Calculated properties

With a mean-field microkinetic model on r2SCAN+rVV10//rev-vdW-DF2 (worse than guessing on published processes), we obtain for thermal ALD of Ir on Ir(111) from Ir(CH2CHCH2)3, then H2 (doses: 10 Pa for 2 s then 100 Pa for 10 s, with 5 s purges) (remark: this model missed its lab check; the precursor already loosens a ligand as it lands; the model has no sink for the precursor's carbon, so any that stays limits growth; self-limited growth) a net Ir growth per cycle (200 °C) of 1.4 atoms/nm² and a net Ir growth per cycle (300 °C) of 1.9 atoms/nm².